{"formula": "In2Al4P3As3", "sg": "P3m1", "xc": "DFT (PBEsol)", "transverse speed of sound in a polycrystal [km/s]": 3.051, "elastic Debye temperature [K]": 354.9}
{"formula": "CoAgCu3", "sg": "R3m", "xc": "DFT (PBEsol)", "transverse speed of sound in a polycrystal [km/s]": 2.508, "elastic Debye temperature [K]": 362.4}
{"formula": "CuPdAu7", "sg": "P312", "xc": "PET-OMat-S (machine-learned potential)", "transverse speed of sound in a polycrystal [km/s]": 1.020, "elastic Debye temperature [K]": 134.4}
{"formula": "Hf2Nb3V3S12", "sg": "P1", "xc": "DFT (PBEsol)", "transverse speed of sound in a polycrystal [km/s]": 2.897, "elastic Debye temperature [K]": 355.8}
{"formula": "ordered Hf0.25Zr0.75O2", "sg": "P2/m", "xc": "DFT (PBEsol)", "transverse speed of sound in a polycrystal [km/s]": 3.902, "elastic Debye temperature [K]": 557.1}
{"formula": "Cu2ZnGeTe3S", "sg": "Cm", "xc": "SevenNet-0 (machine-learned potential)", "transverse speed of sound in a polycrystal [km/s]": 1.449, "elastic Debye temperature [K]": 165.6}
{"formula": "SnGeSi4", "sg": "Imm2", "xc": "DFT (PBEsol)", "transverse speed of sound in a polycrystal [km/s]": 3.663, "elastic Debye temperature [K]": 427.6}
{"formula": "Mg2Si2GeO8", "sg": "C2", "xc": "DFT (PBEsol)", "transverse speed of sound in a polycrystal [km/s]": 4.152, "elastic Debye temperature [K]": 653.9}
{"formula": "CaPb3F8", "sg": "Pm-3m", "xc": "DFT (PBEsol)", "transverse speed of sound in a polycrystal [km/s]": 1.974, "elastic Debye temperature [K]": 261.3}
{"formula": "fluorite-type mercury(II) fluoride", "xc": "DFT (PBEsol)", "remark": "doubtful", "transverse speed of sound in a polycrystal [km/s]": 1.221}
{"formula": "NbMo2CrO6", "sg": "R3", "xc": "DFT (PBEsol)", "remark": "doubtful", "transverse speed of sound in a polycrystal [km/s]": 3.003, "elastic Debye temperature [K]": 464.3}
{"formula": "Sc2TaAsO8", "sg": "Cmmm", "xc": "HSE06 hybrid DFT", "transverse speed of sound in a polycrystal [km/s]": 4.333, "elastic Debye temperature [K]": 643.4}
{"formula": "Mg2ZrO4", "sg": "C2/m", "xc": "DFT (PBEsol)", "transverse speed of sound in a polycrystal [km/s]": 3.958, "elastic Debye temperature [K]": 562.9}
{"formula": "ScGaAl2N4", "sg": "Cm", "xc": "DFT (PBEsol)", "transverse speed of sound in a polycrystal [km/s]": 4.427, "elastic Debye temperature [K]": 651.0}
{"formula": "Ag10CoNi", "sg": "I4/mmm", "xc": "DFT (PBEsol)", "transverse speed of sound in a polycrystal [km/s]": 1.930, "elastic Debye temperature [K]": 258.7}
{"formula": "ordered Sn0.2Si0.8", "sg": "Imma", "xc": "DFT (PBEsol)", "transverse speed of sound in a polycrystal [km/s]": 3.335, "elastic Debye temperature [K]": 393.0}